Computed values

| Crystal | Symmetry | Theory | Result |
|---|---|---|---|
| La6NPtRh2 | R3, rhombohedral | r2SCAN | number of electrons in occupied 5d states per Pt atom 8.9; band center ε_5d − E_F of occupied Pt states -3.74 eV; number of electrons in occupied 2p states per N atom 4.0; band center ε_2p − E_F of occupied N states -2.91 eV |
| BaCrF4 | I4/mcm | r2SCAN+U | number of electrons in occupied 5p states per Ba atom 5.9; occupied Ba 5p band center relative to the valence band maximum -11.65 eV; number of electrons in occupied 3d states per Cr atom 4.3; occupied Cr 3d band center relative to the valence band maximum -0.98 eV; number of electrons in occupied 2p states per F atom 5.8; occupied F 2p band center relative to the valence band maximum -4.74 eV |